DFT results

r2SCAN+rVV10 gives monoclinic La3NbS5 (space group C2/m, no. 12) an average volume per atom of 23.0 Å3/atom. r2SCAN predicts that Ti2VCoZnSi (space group P4/nmm) has an average volume per atom of 13.7 Å3/atom. r2SCAN predicts that triclinic Sr7Ga4HfTa4O24 (space group P1, no. 1) has an average volume per atom of 12.5 Å3/atom. PBE0 predicts that Na4CaCd3Zr2O10 (space group P-1) has an average volume per atom of 12.8 Å3/atom. r2SCAN gives Sr2FeAuS4 (space group C2/c) an average volume per atom of 24.7 Å3/atom. r2SCAN predicts that tetragonal HfMoRu (space group P4mm, no. 99) has an average volume per atom of 16.5 Å3/atom. r2SCAN predicts that Ba2Sr3O5 (space group R-3m) has an average volume per atom of 18.8 Å3/atom. r2SCAN gives MoMn3Al2C2 (space group P3m1) an average volume per atom of 11.8 Å3/atom. r2SCAN+rVV10 predicts that orthorhombic Cu5(BO3)Se (space group Pnma, no. 62) has an average volume per atom of 11.8 Å3/atom. r2SCAN predicts that tetragonal YMo2N3 (space group P4/mmm, no. 123) has an average volume per atom of 12.2 Å3/atom. r2SCAN predicts that triclinic La4Zn5P (space group P-1, no. 2) has an average volume per atom of 24.5 Å3/atom. r2SCAN predicts that monoclinic ZrCoPd2 (space group Cm, no. 8) has an average volume per atom of 15.2 Å3/atom. r2SCAN gives rhombohedral Ti2MnFe3 (space group R-3m, no. 166) an average volume per atom of 13.5 Å3/atom. r2SCAN+rVV10 predicts that rhombohedral Sn(OH)Br (space group R3m, no. 160) has an average volume per atom of 19.8 Å3/atom. r2SCAN predicts that tetragonal Mn3Ni4Ge (space group P4/mmm, no. 123) has an average volume per atom of 12.3 Å3/atom. r2SCAN predicts that orthorhombic GaSi2 (space group Imm2, no. 44) has an average volume per atom of 20.1 Å3/atom.